First-principles data

[r2SCAN with HSE06 band edges] chalcopyrite GaAlAs2 (I-42d), V on Ga's site: unpaired electron count at charge 0 = 2, unpaired electron count at charge -1 = 3
[r2SCAN+U] (110) GeO₄V surface (I4₁md, #109), 2 O termination above GeV: atom-projected moment m of the V atoms closest to the surface = 0.75 μB
[r2SCAN+rVV10] Ba6InN (C2/m): magnetic moment = 0.25 Bohr magnetons per atom
[HSE06] β-N₄Si₃, O interstitial defect adjacent to the Si vacancy (remark: v_Si–O_i(-1) can rearrange into a lower defect; v_Si–O_i(-2) can rearrange into a lower defect; v_Si–O_i can rearrange into a lower defect): double acceptor level (-/2-) above E_v = 2.47 eV, double acceptor level (-/2-) below E_c = 3.31 eV
[r2SCAN with HSE06 band edges] CaO₂ (C2/c, #15), N dopant on an O site, host decomposition products as atomic reservoirs: E_form at the VBM (q = +1) = 3.05 eV, E_form at the VBM (q = 0) = 4.73 eV, E_form at the VBM (q = -1) = 7.58 eV
[HSE06] Ni0.125Cu0.875WO4 (P2/c), random alloy (remark: The cell didn't keep the structure that is given, since it was strained by 6%, so its values are those of a distorted form): calculated bandgap = 3.17 eV
[r2SCAN] (100) B₃CaW surface (P2₁/m, #11), half a layer of B termination above B: work function φ = 3.40 eV
[HSE06] (010) HfO₃Sr surface (Cmcm, #63), Sr₂O₂ termination above O, from the bulk band edges: EA = -0.52 eV
[r2SCAN] (100) GaNbO₆Sr₂ surface (I4/m, #87), half a layer of O termination above half a layer of O and Sr₂GaNbO₂: outward relaxation of surface O atoms relative to the slab center = -0.15 Å
[r2SCAN] Zr2TiPd4As4 (Pm), (100) surface, ending in half a plane of Ti over Pd: work function φ = 3.90 eV
[HSE06] HfO2 (Pca21), interstitial Hf: transition level (4+/3+) above E_v = 3.63 eV, transition level (4+/3+) below E_c = 2.45 eV, donor level (+/0) above E_v = 4.43 eV, donor level (+/0) below E_c = 1.66 eV
[HSE06] Pb0.875Fe0.125S (Fm-3m), random alloy: calculated bandgap = 0.93 eV
[r2SCAN] HgIn (R-3m), (01-12) surface, ending in HgIn over HgIn: outward relaxation of surface Hg atoms relative to the slab center = 0.09 Å, outward relaxation of surface In atoms relative to the slab center = -0.10 Å
[HSE06] zircon (O₄SiZr), Y dopant on a Zr site adjacent to a F dopant on an O site (remark: the host may rearrange around F_O–Y_Zr(-2)): metastable double acceptor level (-/2-) above E_v = 5.43 eV, metastable double acceptor level (-/2-) below E_c = 1.02 eV
[HSE06] B₃Ca₄LaO₁₀ (Cm, #8), F dopant on an O site, position 2a, x/a = 0.17, y/b = 0, z/c = 0.08: donor level (+/0) above E_v = 5.26 eV, donor level (+/0) below E_c = 0.80 eV, acceptor level (0/-) above E_v = 5.47 eV, acceptor level (0/-) below E_c = 0.59 eV
[r2SCAN+rVV10] HfS₀.₇₅Se₂.₂₅ (P2₁/m, #11), chemically disordered alloy: ΔH_f = -1.22 eV per atom
[r2SCAN] 4H-CSi (P6₃mc, #186), C vacancy adjacent to a Mg dopant on a Si site: lowest energy found at a separation of 3.61 Å relative to the nearest-neighbor pair (charge state -2) = 1.63 eV
[r2SCAN] (201̄) Ag₃AuCa₂ surface (Cm, #8), Ag termination above CaAg and, on the other side, Au termination above CaAg: average surface formation energy = 0.76 J/m^2, mean direction-averaged surface stress (tensile positive) = 0.4 N/m
[r2SCAN] (112̄0) GaIn₃O₆ surface (R3̄, #148), In termination above O: energy of filled surface states above the top of the valence band = 0.42 eV, direction-averaged surface stress (tensile positive) = -0.4 N/m
[r2SCAN] (101̄1) NiAs-type PV surface, half a layer of V termination above P: work function φ = 4.09 eV
[r2SCAN+U] Mg₃O₄V (Cmmm, #65), neutral vanadium vacancy, vanadium-rich environment: ΔE_f = 1.21 eV
[r2SCAN+rVV10 with HSE06 band edges] Cd₄MgS₅ (I4̄, #82), Cd on the S site, Wyckoff position 2c at (0, 0.5, 0.25), growth conditions giving the defect its lowest formation energy: E_form at the VBM (q = +2) = -0.99 eV
[r2SCAN] RbCrO3Cl (P21/c), (100) surface, ending in O over Rb: surface energy = 0.17 J/m^2
[r2SCAN] SrS3 (P-421m), self-trapped electron: E_trap = 0.47 eV, level depth from the CBM (E_CBM − E) = 1.61 eV, strain energy of the distorted lattice = 1.14 eV, hopping barrier = 0.33 eV
[r2SCAN] (011) KO₁₂PS₂Sb₂ surface (P1̄, #2), K termination above O: surface energy = 0.17 J/m^2
[r2SCAN] (101) BiBrO₂Sr surface (Cmcm, #63), BiBrO2Sr termination above BiBrO2Sr, from the bulk band edges: E_vac − E_VBM = 5.17 eV
[HSE06] NaPrTe2 (Fd-3m), Te vacancy (remark: further charges may be stable; 4f levels left out): double donor level (2+/+) above E_v = 1.33 eV, double donor level (2+/+) below E_c = 0.30 eV
[r2SCAN] (101) As₂BaFe₂ surface (I4/mmm, #139), As termination above Fe: direction-averaged surface stress (tensile positive) = 0.1 N/m
[HSE06] α-Ga₄GeO₈, Al dopant on a Ge site (remark: further charges may be stable): PL band width W(300 K) for electron capture by the 0 state = 0.73 eV
[r2SCAN] defect chalcopyrite CoGa₂S₄, neutral Ga vacancy, Ga-rich growth conditions, 2c site at fractional coordinates (0, 0.5, 0.25): formation energy before relaxation = 5.22 eV, change in net magnetisation = 1 μB
[r2SCAN+rVV10] (100) InKTe₂ surface (I4/mcm, #140), Te termination above KIn: surface energy = 0.31 J/m^2
[r2SCAN+rVV10] Ga2Se5 (C2/m), (20-1) surface, ending in Se over Se and Ga: energy per unit area to cleave the crystal = 19.1 meV Å⁻², direction-averaged surface stress (tensile positive) = 0.0 N/m